Calculated properties

## Mn2ScBa3O9 (space group P-3m1)
r²SCAN results
density of states within about 0.4 eV of the Fermi level: 0.776 states/eV per atom
largest spin moment on one atom: 2.671 μB

## Mo2WSe4Te2 (space group P3m1), [11-20] axis strained uniaxially by +3.6%
SOGGA results
mean electron mass: 0.63 m_e

## LaSn2BiO6 (space group R-3), +1.5% uniaxial strain along [11-20]
r²SCAN results
remark: doubtful
hole mass (harmonic mean over directions): 1.514 m_e

## AlPtMo (space group Cmmm)
SevenNet-l3i5 (machine-learned potential) results
remark: doubtful: it relaxed to a cell whose proportions differ from the given one's by over 8%
energy of formation: -0.39 eV/atom

## Al6Co6Ti (space group Immm)
r²SCAN results
density of states within about 0.4 eV of the Fermi level: 0.748 states/eV per atom
spin polarisation near the Fermi level: -39.36 %
largest spin moment on one atom: 1.582 μB

## PtPdCo3 (space group Imm2)
MACE-MPA-0 (machine-learned potential) results
remark: without LO-TO splitting
top optical phonon: 228 cm-1

## RbInMo2O8 (rubidium indium molybdate) (space group P-3m1)
DFT-LDA results
calculated smallest direct gap: 4.072 eV

## TaAlPb2O6 (space group Fm-3m)
SevenNet-0+D3(BJ) (machine-learned potential) results
bulk modulus: 186 GPa

## Fe4IrGa5 (space group P4/mmm)
GGA-PBEsol results
density of states within about 0.2 eV of the Fermi level: 0.899 states/eV per atom
spin polarisation near the Fermi level: -65.63 %
largest spin moment on one atom: 0.835 μB
magnetocrystalline anisotropy (positive for an easy axis): 0.021 meV/atom
magnetocrystalline anisotropy per volume (positive for an easy axis): 0.281 MJ/m³
orbital moment of the most magnetic element: 0.036 μB

## PdHf2S6 (space group P-1)
r2SCAN+D3(BJ) results
energy of formation: -1.25 eV/atom

## CaPb2Te3 (space group Immm)
r²SCAN results
density: 6.756 g/cm³
mean distance to the nearest neighbour: 3.229 Å
lattice constant a: 4.590 Å
lattice constant b: 6.492 Å
lattice constant c: 13.81 Å
mean distance from the Pb site to its 6 nearest neighbours: 3.262 Å

## BaSnSb2O8 (space group C2/m)
rSCAN results
remark: doubtful: it includes the strain energy of another functional's geometry
energy of formation: -1.83 eV/atom

## NICl6 (space group P-421m)
HSE06+D3 results
remark: doubtful
mean electron mass: 2.31 m_e

## Ca2LaAgSe4 (space group Cmmm)
HSE results
calculated band gap: 2.58 eV

## Cu13Pd2 (space group P-1), (001) biaxial strain, ε = +3%
GFN1-xTB (tight binding) results
energy relative to the unstrained cell: 4.948 meV/atom
mean in-plane stress, positive in tension: 1.767 GPa

## In6Hf10N (space group P-31m)
r²SCAN results
energy of formation: -0.43 eV/atom